DFT results

We ran r2SCAN on monoclinic CsRb2K3F6 in C2/m and found that its Bader partial charge averaged over Cs sites is 0.88 e, its Bader partial charge averaged over Rb sites is 0.88 e, its Bader partial charge averaged over K sites is 0.88 e and its Bader partial charge averaged over F sites is -0.88 e.

When kappa-phase Hf9Mo4B is calculated with r2SCAN, the Bader partial charge averaged over Hf sites is 0.85 e, the Bader partial charge averaged over Mo sites is -1.34 e and the Bader partial charge averaged over B sites is -2.30 e.

When type-a potassium copper fluoride is calculated with r2SCAN, the Pugh ratio (K/G) is 2.00, the longitudinal wave velocity is 5.11 km s⁻¹, the transverse speed of sound is 2.80 km s⁻¹, the mean sound velocity vm is 3.12 km s⁻¹, the TD is 393 K and the lower limit of lattice thermal conductivity is 1.1 W/(m K).

We ran r²SCAN + SOC on monoclinic Cd3Te2Se in Cc and found that its spin splitting ΔEVB is 0.00 meV and its conduction band spin-splitting energy is 0.00 meV.

When orthorhombic Na2CaPbF8 in Pmmm is calculated with r2SCAN, the m*_DOS (electrons) is 1.1 m0, the CB effective density of states at 300 K is 3e+19 cm^-3, the hole effective mass is 2.6 m0, the DOS effective mass m*_DOS (holes) is 7.7 m0, the effective DOS Nv (T = 300 K) is 5.4e+20 cm^-3 and the energy offset between the first and second valence bands is 0.46 eV.

We ran r²SCAN + SOC on trigonal W3MoTe6Se2 in P3m1 and found that its spin splitting ΔEVB is 6 meV and its conduction band spin-splitting energy is 17 meV.

We ran r2SCAN on Ti2MnNiIr2Ga2 in P-4m2 and found that its saturation magnetization is 0.27 T and its spin polarization at the Fermi level is 0.0 %.

When tetragonal YOCl in P4/nmm is calculated with r2SCAN, the me* in the ab plane is 0.49 m0 and the electron effective mass me* along the c direction is 0.75 m0.

We ran r2SCAN on MnTiN2 in I41/amd and found that its D(EF) is 0.30 per eV per atom.

We ran r2SCAN on hexagonal SrLaPt2P2 in P6_3/mmc and found that its average Bader volume of Sr is 18.1 Å^3, its average Bader volume of La is 20.2 Å^3, its average Bader volume of Pt is 24.7 Å^3 and its average Bader volume of P is 21.0 Å^3.

We ran r2SCAN on Sr5V3O12F in P63/m and found that its average Bader volume of Sr is 17.0 Å^3, its average Bader volume of V is 7.5 Å^3, its average Bader volume of O is 16.3 Å^3 and its average Bader volume of F is 19.3 Å^3.

When tetragonal WNi6Cu in P4/mmm is calculated with r2SCAN, the plasma energy ħω_p is 2.89 eV, the rms electron group velocity at EF is 2.46 ×10⁵ m/s, the product of resistivity and mean free path is 17.2 ×10⁻¹⁶ Ω m², the lowest plasma frequency ωp is 2.16 eV, the max. plasma freq. is 3.19 eV and the ρ0λ along the best axis is 15.1 ×10⁻¹⁶ Ω m².

When tetragonal SrEuCu2S2F2 in P4mm is calculated with r2SCAN, the F-site Vzz is 1.66 ×10²¹ V/m² and the ηQ(F) is 0.53.

When C10H20MoN2O2 in P-1 is calculated with r²SCAN+rVV10, the Bader partial charge averaged over N sites is -1.30 e, the Bader partial charge averaged over H sites is 0.02 e, the Bader partial charge averaged over Mo sites is 1.37 e, the Bader partial charge averaged over C sites is 0.34 e and the Bader partial charge averaged over O sites is -1.25 e.

When orthorhombic TiZnGaAl in Pmmm is calculated with r2SCAN, the L* is 77, the a* is -4, the CIELAB yellow-blue coordinate b* is 2 and the chroma C* is 4.

When YRe4Si2 in P42/mnm is calculated with r2SCAN, the Si-site Vzz is 2.26 ×10²¹ V/m² and the ηQ(Si) is 0.57.

When monoclinic PbReO4F in C2/m is calculated with r²SCAN+rVV10, the average Bader volume of Pb is 21.4 Å^3, the average Bader volume of Re is 12.1 Å^3, the average Bader volume of O is 18.5 Å^3 and the average Bader volume of F is 17.6 Å^3.

When SbH in C2/m is calculated with r²SCAN+rVV10, the V/N is 26.9 Å^3/atom.

When triclinic C16H23NO8 in P1 is calculated with r²SCAN+rVV10, the minimum carbon–hydrogen bond distance d_min is 1.08 angstrom, the minimum carbon–oxygen bond distance d_min is 1.21 angstrom, the minimum oxygen–nitrogen bond distance d_min is 1.23 angstrom and the C–C nearest-neighbor distance is 1.33 angstrom.

When tetragonal BaCu2As2 in P4/mmm is calculated with r2SCAN, the bulk resistivity times mean free path along the axis where the product is largest is 20.5 ×10⁻¹⁶ Ω m².

When monoclinic Ba6Sb2PSe in P2_1/c is calculated with r²SCAN+rVV10, the D(EF) is 0.33 per eV per atom.

When orthorhombic NaCuZrTe3 in Pnma is calculated with r²SCAN+rVV10 shifted to the HSE06 gap, the index of refraction along a at a wavelength of 589 nm is 3.49, the b-axis refractive index at 589 nm is 4.14 and the refractive index nc at 589 nm is 4.65.

When BiPaS3 in P21/m is calculated with r²SCAN+rVV10, the formation energy is -1.27 eV per atom.

When orthorhombic Y3AgAl in Cmcm is calculated with r2SCAN, the minimum yttrium–aluminum bond distance d_min is 3.12 angstrom and the minimum yttrium–silver bond distance d_min is 3.14 angstrom.

When trigonal KLiRhF6 in P312 is calculated with r2SCAN, the magnetization M is 0.11 μB per atom.

We ran r2SCAN on AuSn2 in R-3m and found that its bulk resistivity times mean free path along the axis where the product is largest is 13.1 ×10⁻¹⁶ Ω m².

When orthorhombic Zr4PtC2 in Cmcm is calculated with r2SCAN, the real part of the relative permittivity at 633 nm is 0.19 and the imaginary dielectric function ε2(633 nm) is 14.

When monoclinic Na2UHfN4 in P2/m is calculated with r2SCAN, the m*_DOS (electrons) is 2.7 m0, the CB effective density of states at 300 K is 1.1e+20 cm^-3, the energy separation between the two lowest conduction bands is 0.45 eV, the hole effective mass is 1.1 m0, the DOS effective mass m*_DOS (holes) is 1.4 m0 and the effective DOS Nv (T = 300 K) is 4e+19 cm^-3.

We ran r2SCAN on cubic Zr3Al3N in Fd-3m and found that its absolute value of eQV_zz/h at the nitrogen nucleus is 0.168 MHz and its highest ν_NQR(N) is 0.126 MHz.

When Ca2RhPd3Sb4 in P-4m2 is calculated with r2SCAN, the n(Sb 5p) per atom summed over filled states is 3.6 and the barycentre of the filled part of the Sb 5p band referenced to the Fermi energy is -3.60 eV.

When monoclinic CaPmReN4 in P2_1/m is calculated with r2SCAN, the minimum rhenium–nitrogen bond distance d_min is 1.78 angstrom, the minimum calcium–nitrogen bond distance d_min is 2.35 angstrom and the minimum promethium–nitrogen bond distance d_min is 2.44 angstrom.

When monoclinic Ag3Pd3IrO8 in C2/m is calculated with r2SCAN, the V/N is 13.7 Å^3/atom.